r2SCAN predicts that an In atom (bonded to 5 O; to 6 O without the defect; 3.96 Å from the defect) at interstitial H (charge -1; as a hydroxyl; nearest metals Zn at 2.4 Å, Ga at 2.4 Å, Ga at 2.8 Å, Ga at 3.4 Å and Ga at 3.6 Å) in amorphous InGaZnO4 generated with a cooling rate of 270 K/ps (remark: not checked against measurements; a learned potential made the glass; metals trap two of the electrons, and in HSE06 such forms are almost never as stable as charge +1; includes a lasting rearrangement of the glass; without the cell's charged background, about 0.2 eV higher per unit of positive charge; with the core hole its sign may differ) has an initial-state In 1s core-level binding energy shift relative to the In average in the defect-free film of -0.43 eV and an initial-state ΔBE(In 1s) vs. the same atom without the defect of -0.19 eV.